Calculated properties

| Formula | Symmetry | Functional | DMC correction to E_coh [eV per atom] |
|---|---|---|---|
| β-Si3N4 | P63/m | diffusion Monte Carlo on cohesion (with LDA's fixed nodes, against r2SCAN) | 0.08 |
| Rb₂KZrSeClF₄ | P4mm, no. 99 | diffusion Monte Carlo on cohesion (with LDA's fixed nodes, against r2SCAN) | 0.06 |
| Cs₄OI₂ | I4/mmm, no. 139 | diffusion Monte Carlo on cohesion (with LDA's fixed nodes, against r2SCAN) | 0.06 |
| silicon diselenide | Ibam, no. 72 | diffusion Monte Carlo on cohesion (with LDA's fixed nodes, against r2SCAN) | 0.04 |
| AlPO4 | P21 | diffusion Monte Carlo on cohesion (with LDA's fixed nodes, against r2SCAN) | -0.01 |
| calcium fluoride | P4₂/mnm, no. 136 | diffusion Monte Carlo on cohesion (with LDA's fixed nodes, against r2SCAN) | -0.06 |
| normal spinel magnesium aluminate | - | diffusion Monte Carlo on cohesion (with LDA's fixed nodes, against r2SCAN) | -0.06 |
| SbO(PO4) | C2/c | diffusion Monte Carlo on cohesion (with LDA's fixed nodes, against r2SCAN+rVV10) | -0.11 |